compound  system  theory  remark  top optical phonon [cm⁻¹]
D019 Fe3Ga  +1.6% uniaxial strain along [0001], other dimensions held  DFT-r2SCAN  without LO-TO splitting  291